{"formula": "aqueous [V(OH)2(H2O)4]⁺", "case": "octahedral, triplet", "xc": "B3LYP-D4/C-PCM with no outer waters", "V–O distance to the hydroxido ligand [Å]": 1.864, "shortest V–Ow bond distance [Å]": 2.121, "length of the longest vanadium–water bond [Å]": 2.183}